## WMoO6 in Pmn21, sheet, 1 layer
HSE06@PBE results
theoretical energy gap: 2.75 eV

## ZrTiN2(010) surface in Pmmn, 8.8 Å thick film
PET-OMAD-S (machine-learned potential) results
surface energy σ: 1.28 J/m²

## PdNi(10-10) surface in R-3m, 5.3 Å thick film
LDA results
mean NN distance: 2.451 Å
z_max − z_min of the slab's atomic positions: 4.562 Å
smallest interatomic separation: 2.362 Å

## Si3N4, (0001) thin film, thickness of about 7 Å, with substitution of the outermost N by As
HSE06@PBE results
ionization potential (IP): 5.86 eV